First-principles data

Sc4SbTe3 (Cmmm, No. 65), Sn atom occupying a Sb lattice site, sublattice concentration 1/4 / HSE06 (remark: doubtful: it includes the strain energy of another functional's geometry) / substitution energy E_sub 0.61 eV
SrRhAl4Si2 (P4/mmm), Ga substituting for Al, 1 in 16 / r²SCAN+SOC / substitution energy E_sub 0.32 eV
Mo2CrRuN4 (P-3m1, No. 164), Cl atom occupying a N lattice site (next to 3 Mo and 3 Ru), sublattice concentration 1/16 / HSE06 / substitution energy E_sub -2.20 eV
Hf4ZnN2S (P-6m2), Se substituting for N, 1 in 8 / MACE-MPA-0 (machine-learned potential) / substitution energy E_sub 3.37 eV
calcium metagermanate wollastonite (P-1, No. 2), Pb atom occupying a Ge lattice site (site 3 of 3), sublattice concentration 1/6 / HSE06 / substitution energy E_sub 3.91 eV
Ti6PdAu (Pm-3), Li substituting for Pd, 1 in 4 / MACE-MPA-0 (machine-learned potential) / substitution energy E_sub 2.75 eV
LaCuGa (P31m), Pd substituting for Cu (next to 3 Ga and 6 La), 1 in 18 / MACE-MPA-0 (machine-learned potential) / substitution energy E_sub -1.25 eV
Ta5Si3 (Fmmm), Cd substituting for Ta (4-fold site), 1 in 20 / HSE06 (remark: doubtful: it includes the strain energy of another functional's geometry) / substitution energy E_sub 3.66 eV
A15 Nb3Te, Re atom occupying a Nb lattice site, sublattice concentration 1/24 / HSE06 / substitution energy E_sub 1.38 eV
In5AlAs2Sb4 (Pm, No. 6), Hf atom occupying an In lattice site (site 1 of 5), sublattice concentration 1/10 / SCAN+rVV10 (remark: doubtful: it includes the strain energy of another functional's geometry) / substitution energy E_sub 1.05 eV
sodalite-type tetracalcium trialuminate, Y atom occupying a Ca lattice site, sublattice concentration 1/8 / PBEsol / substitution energy E_sub 0.73 eV
vanadium monoselenide (Cmcm, No. 63), Ta atom occupying a vanadium lattice site, sublattice concentration 1/16 / r2SCAN / substitution energy E_sub 2.06 eV
chalcopyrite zinc tin arsenide, Si atom occupying an As lattice site, sublattice concentration 1/16 / LDA (remark: doubtful: it includes the strain energy of another functional's geometry) / substitution energy E_sub 1.16 eV
ordered GaTe0.625S0.375 (P3m1, No. 156), Se atom occupying a S lattice site (site 2 of 3), sublattice concentration 1/9 / r²SCAN+D3(BJ) / substitution energy E_sub 0.06 eV
AgInSn (F-43m), Cd substituting for In, 1 in 8 / TPSS (remark: doubtful: it includes the strain energy of another functional's geometry) / substitution energy E_sub 0.07 eV
TaNbO5 (C2, No. 5), H atom occupying an O lattice site (site 1 of 6), sublattice concentration 1/20 / HSE06 (remark: doubtful: it includes the strain energy of another functional's geometry) / substitution energy E_sub 4.80 eV